Simulation summary

Formula, Space group, Case, Theory, Result, experimental value
GaRuO3, P21/c, -, DFT (r2SCAN), crystal density 7.29 g cm⁻³; energy relative to competing phases 94 meV atom⁻¹; cohesive energy 5.02 eV per atom, -
KCu2Cl4F, P-1, -, DFT (r2SCAN), crystal density 2.99 g cm⁻³; energy relative to competing phases 28 meV atom⁻¹; cohesive energy 3.16 eV per atom, -
Cu₂CdSiS₄, I4̄2m, -, r2SCAN+rVV10, crystal density 4.36 g cm⁻³; energy relative to competing phases -15 meV atom⁻¹; cohesive energy 3.98 eV per atom, "Cu2CdSiS4 (orthorhombic, Pmn21): density = 4.27 g/cm³ (X-ray density)"
Zn3PtO5, Pmn21, -, DFT (r2SCAN), crystal density 7.20 g cm⁻³; cohesive energy 3.96 eV per atom, -
strontium tin oxide SrSn₂O₅, Cmcm, -, DFT (r2SCAN), crystal density 6.13 g cm⁻³; energy relative to competing phases 106 meV atom⁻¹; cohesive energy 4.96 eV per atom, -
potassium manganese silver hydride K₂MnAgH₆, Fm3̄m, -, DFT (r2SCAN), crystal density 3.38 g cm⁻³; energy relative to competing phases 67 meV atom⁻¹; cohesive energy 2.31 eV per atom; D(EF) 0.07 per eV per atom, -
Hf₆FeAl₂ intermetallic, P6̄2m, -, DFT (r2SCAN), crystal density 11.18 g cm⁻³; energy relative to competing phases 13 meV atom⁻¹; cohesive energy 5.82 eV per atom; D(EF) 0.88 per eV per atom, -
NbCrPt₅ intermetallic, I4/mmm, -, DFT (r2SCAN), crystal density 17.43 g cm⁻³; energy relative to competing phases 25 meV atom⁻¹; cohesive energy 6.04 eV per atom; D(EF) 0.67 per eV per atom, -
copper gallium phosphide CuGaP, Amm2, without spin polarization, r2SCAN+rVV10, crystal density 5.32 g cm⁻³; cohesive energy 3.89 eV per atom; D(EF) 0.111 per eV per atom, -
ScBi3As4, Pc, -, r2SCAN+rVV10, crystal density 7.67 g cm⁻³; energy relative to competing phases 46 meV atom⁻¹; cohesive energy 3.40 eV per atom; D(EF) 0.11 per eV per atom, -
vanadyl arsenate, Pnma, -, DFT (r2SCAN), crystal density 3.77 g cm⁻³; energy relative to competing phases -17 meV atom⁻¹; cohesive energy 4.97 eV per atom, -
N₃S₄Cl, Cmcm, -, r2SCAN+rVV10, crystal density 2.02 g cm⁻³; energy relative to competing phases 411 meV atom⁻¹; cohesive energy 3.15 eV per atom, -